Simulation summary

At the HSE06 ΔSCF on r2SCAN+rVV10 geometries level, a C atom (in C4H10AlO4; bonded to 3 H and O) of the adsorbed product of the step O-AlMe(OiPr)* + O3 → O-Al(OiPr)(OOOMe)* (earlier: AlMe2(OiPr) monomer binds at O-H and loses Me as CH4) on α-cristobalite SiO2(101) with 4.9 single silanols per nm² (coverage 0.61 per nm²) (remark: not checked against measurements; the product may have lower forms) shows a C 1s XPS chemical shift vs. gas-phase DMAI (its C bonded to 3 H and Al) of 3.13 eV.
At the r²SCAN level, a Ga atom (bonded to 5 O; 2.67 Å from the defect) at an O vacancy (charge 0; the missing O was bonded to 1 In, 1 Ga and 2 Zn; nearest metals Zn at 1.4 Å, Zn at 1.7 Å, In at 2.3 Å, Ga at 2.7 Å and Ga at 3.1 Å) in amorphous InGaZnO4 quenched at 3 K/ps (remark: such values missed their lab check; a learned potential made the glass; includes a lasting rearrangement of the glass) shows a ⁷¹Ga quadrupole coupling constant (C_Q) of 15.0 MHz and an electric field gradient asymmetry parameter of 0.66.
At the PBEsol ΔSCF on r2SCAN+rVV10 geometries level, a C atom (bonded to H, C and N; one of 2 alike) of intact adsorbed 1,3-dimethylimidazol-2-ylidene on hydroxylated m-HfO2(-111) with terminal and bridging OH coverages of 2.3 and 2.3 nm⁻² (surface concentration Γ = 0.76 nm⁻²) (remark: not checked against measurements) shows a core-level C 1s binding-energy shift (relative to C bonded to H, C and N in gaseous IMe) of 0.34 eV.
According to optB88-vdW//r2SCAN+rVV10, the reaction SiMe3(NMe2) → SiC4H12N* + CH3* (SiMe3(NMe2) = (dimethylamino)trimethylsilane) on bare molybdenum(110) (1.12 nm² of surface per supercell) (remark: not checked against measurements) has an adsorbed-product state energy with respect to the isolated reactants (with annealing of the surface) of -1.88 eV.